crystal & space group & case & theory & result \\
\hline
tetragonal CsRbMgI₄ & I4mm & - & PBEsol & average volume per atom 43.7 Å³ per atom \\
orthorhombic CsO4I & Pnma & - & HSE06 & theoretical energy band gap 4.82 eV \\
monoclinic TiSn₃S₄Se₄ & C2 & neutral copper interstitial defect, relative to the pure elements, supercell of 24 atoms & r2SCAN+D3(BJ) & formation energy E_f -0.59 eV \\
rhombohedral WSi₄C₅ & R3m & neutral native tungsten interstitial, relative to the pure elements, supercell of 40 atoms & r2SCAN & formation energy E_f 4.83 eV \\